{"formula": "pyrochlore LHO", "xc": "r2SCAN0", "formation energy [eV/atom]": -3.93}
{"formula": "indium digermanate", "sg": "P21/c, monoclinic", "xc": "r2SCAN meta-GGA", "formation energy [eV/atom]": -1.83}
{"formula": "CuZn2GaS4", "sg": "I-42m", "xc": "r2SCAN meta-GGA", "formation energy [eV/atom]": -0.84}
{"formula": "PrTc4Si2", "sg": "Cmmm", "xc": "r2SCAN meta-GGA", "formation energy [eV/atom]": -0.54}
{"formula": "Lu6 O12 W1", "sg": "R-3, rhombohedral", "xc": "r2SCAN+rVV10", "formation energy [eV/atom]": -3.64}
{"formula": "B1 Nd1 O5 Si1", "sg": "P31, trigonal", "xc": "HSE06 hybrid DFT", "formation energy [eV/atom]": -3.10}
{"formula": "Ge1 Mo1 O4", "sg": "C2/m, monoclinic", "xc": "DFT (PBEsol)", "formation energy [eV/atom]": -1.85}
{"formula": "Al2 Ge1 N4 Zn1", "sg": "I-42m, tetragonal", "xc": "r2SCAN meta-GGA", "formation energy [eV/atom]": -0.97}
{"formula": "RbSn2Sb2", "sg": "R-3m", "xc": "r2SCAN+rVV10", "formation energy [eV/atom]": -0.25}
{"formula": "Ba2Ga3Sn", "sg": "Fmmm", "xc": "r2SCAN meta-GGA", "formation energy [eV/atom]": -0.65}
{"formula": "Cu1 F7 Sr1 Zn1", "sg": "P21/c, monoclinic", "xc": "r2SCAN+U", "formation energy [eV/atom]": -2.71}
{"formula": "Sc3Al5O12", "sg": "R-3", "xc": "r2SCAN meta-GGA", "formation energy [eV/atom]": -3.44}